Simulation summary

Within r²SCAN, SrAu2ZnGe (space group Imm2) is found to have a Sr 4d projected DOS at the Fermi level (states/eV per Sr atom) of 0.46, an Au 5d projected DOS at the Fermi level (states/eV per Au atom) of 0.094, a Zn 3d projected DOS at the Fermi level (states/eV per Zn atom) of 0.009, a Ge 4s projected DOS at the Fermi level (states/eV per Ge atom) of 0.041 and a Ge 4p projected DOS at the Fermi level (states/eV per Ge atom) of 0.57.

The 193Ir Mössbauer spectrum of NbIrGe (space group Pnma) was studied in r²SCAN, where its Ir isomer shift relative to Ir metal equals -0.41 mm/s.

MgTaNi14 (space group P4/mmm) was studied in r²SCAN, where its DOS at the Fermi level (SOC included) equals 0.93 per eV per atom and its cohesive energy including spin-orbit coupling equals 4.65 eV atom⁻¹.

Within r²SCAN+rVV10, LaPS4 (space group I41/acd) is found to have a mean La Bader volume of 21.0 Å^3, a mean P Bader volume of 10.0 Å^3 and a mean S Bader volume of 29.1 Å^3.

Within HSE06, CsCd2ScBr8 (space group C2/m) is found to have a computed bandgap of 3.49 eV.

Within r²SCAN, TbS2 (space group P4/nmm) is found to have a CIE L* of 71, a color coordinate a* of 9, a CIELAB yellow-blue coordinate b* of 44 and a CIELAB chroma of 45.

Within HSE06, Na4SiS4 (space group P-421c) is found to have a computed direct gap Eg^dir of 3.92 eV and a computed band gap with SOC of 3.91 eV.

ordered CeTa0.5Nb0.5N3 (space group P2_1/c) was studied in r²SCAN shifted to the HSE06 gap, where its n (E ∥ b, λ = 589 nm) equals 4.44, its RI at 589 nm (vibration direction 3° from a) equals 4.81 and its RI at 589 nm (close to the ab-plane normal) equals 4.79.

Within r²SCAN, Hf2ZrRu (space group P4/mmm) is found to have a CIE L* of 78, a color coordinate a* of 2, a CIELAB yellow-blue coordinate b* of 2 and a CIELAB chroma of 3.

Within r²SCAN, BaAu9In2 (space group R-3m) is found to have a main component Vzz of the EFG tensor at Ba of 7.25 ×10²¹ V/m², a Ba-site field-gradient asymmetry parameter of 0.00, an unsigned quadrupole coupling constant (QCC) of Ba of 41.4 MHz, a highest Ba NQR frequency of 20.7 MHz, a main component Vzz of the EFG tensor at In of -3.03 ×10²¹ V/m² and an In-site field-gradient asymmetry parameter of 0.00.

CaMg2Au8 (space group C2/m) was studied in r²SCAN, where its Drude plasma frequency equals 5.26 eV, its RMS Fermi velocity equals 8.81 ×10⁵ m/s, its interconnect figure of merit ρλ equals 16.8 ×10⁻¹⁶ Ω m², its plasma frequency along the direction where it is lowest equals 4.58 eV, its largest principal value of ωp equals 5.71 eV and its ρ0λ along the best axis equals 14.1 ×10⁻¹⁶ Ω m².

Within r²SCAN + SOC, Li6Po2Se (space group I4/mmm) is found to have a valence-band spin-splitting energy of 0.00 meV, a valence-band spin-splitting coefficient α of 0.00 eV Å, a conduction-band spin splitting of 0.00 meV and a conduction band spin splitting parameter αc of 0.00 eV Å.